{"formula": "gaseous SiMe2(OH)", "case": "name: hydroxodimethylsilicon", "xc": "ωB97M-V//ωB97X-D3(BJ)", "ΔE for cation relaxation from the neutral equilibrium structure [eV]": -1.21, "ΔE_relax (anion, neutral geometry → anion geometry) [eV]": -0.60}